Simulation summary

the aqueous cleavage of the W-O bond of WO2(OH)-OWO2OH (a cluster model of WO3) by F⁻, 3 further explicit waters, etchant at 1 mol/L, a path on which the metal first binds the new group by r²SCAN-D4/SMD//B3LYP-D4 (remark: this method missed its lab check; no saddle was found, so a constrained structure stands in for it; includes the metal's uptake of water; the metal may hold too few waters; forms with a further bridge, which can be much lower, were left out) → Gibbs energy of the second transition state relative to the separated reactants (W-O breaks, 25 °C) -48.0 kJ/mol
the aqueous cleavage of the Si-H bond of SiH3-H by water (helped by NH3), 3 further explicit waters, etchant at 1 mol/L, associative path by PBE0-D3(BJ)/SMD//B3LYP-D4 (remark: this method missed its lab check; no saddle was found, so a constrained structure stands in for it) → Gibbs energy of the second transition state relative to the separated reactants (Si-H breaks, 25 °C) 88.9 kJ/mol
OH⁻-mediated Si–Ge bond scission in the SiGe model cluster Si(SiH3)2(OH)-GeH3 in water, 3 additional explicit water molecules, 1 M etchant, associative mechanism by ωB97M-V/C-PCM//B3LYP-D4 (remark: this method missed its lab check; no saddle was found, so a constrained structure stands in for it) → Gibbs energy of the second transition state relative to the separated reactants (Si-Ge breaks, 25 °C) -7.6 kJ/mol
oxidative attack of aqueous H2O2, accompanied by the F⁻ ion, on the Ge–Si bond of the SiGe model cluster GeH3-SiH3, 3 extra explicit H2O, preassociated etchant at 1 mol/L, multistep oxidation by r²SCAN-D4/SMD//B3LYP-D4 (remark: this method missed its lab check; no saddle was found, so a constrained structure stands in for it) → Gibbs energy of the second transition state relative to the separated reactants (Ge-Si breaks, 25 °C) 65.3 kJ/mol
aqueous-phase attack of the HF2⁻ ion that cleaves the Si–N bond of Si(NHSiH3)2(NH2)-NHSiH3 (a cluster representing silicon nitride), 3 additional explicit water molecules, 1 M etchant, associative mechanism by ωB97M-V/C-PCM//B3LYP-D4 (remark: this method missed its lab check; in ωB97M-V/SMD it lies below a neighboring minimum, so is no barrier from that side) → Gibbs energy of the second transition state relative to the separated reactants (2 H transfers, 25 °C) 53.1 kJ/mol
the aqueous cleavage of the Si-O bond of Si(OSiH3)(CH3)2-OSiH3 (a cluster model of a low-k organosilicate) by HF with HCl, 3 further explicit waters, etchant at 1 mol/L, its parts already together, associative path by PBE0-D3(BJ)/SMD//B3LYP-D4 (remark: this method missed its lab check; in ωB97M-V/SMD it lies below a neighboring minimum, so is no barrier from that side) → Gibbs energy of the second transition state relative to the separated reactants (Si-O breaks, 25 °C) 77.9 kJ/mol
Ga–P bond cleavage in GaCl2(H2O)-PH2 (a cluster model of GaP) by HCl in aqueous solution, with 3 extra waters treated explicitly, 1 mol L⁻¹ preassembled etchant, metal first coordinates the incoming group by ωB97M-V/C-PCM//B3LYP-D4 (remark: this method missed its lab check; the vibrations don't confirm a saddle; includes the metal's uptake of water; the metal may hold too few waters) → Gibbs energy of the second transition state relative to the separated reactants (Ga-Cl forms, 25 °C) 4.1 kJ/mol
Si-H bond of Si(SiH3)F2-H, a cluster model of Si, cleaved in water by OH⁻ with N(CH3)4⁺, associative route in 1 M pre-associated etchant with 3 extra explicit solvent waters by PBE0-D3(BJ)/SMD//B3LYP-D4 (remark: this method missed its lab check; no saddle was found, so a constrained structure stands in for it; in ωB97M-V/SMD it lies below a neighboring minimum, so is no barrier from that side) → Gibbs energy of the second transition state relative to the separated reactants (Si-H breaks, 25 °C) -0.5 kJ/mol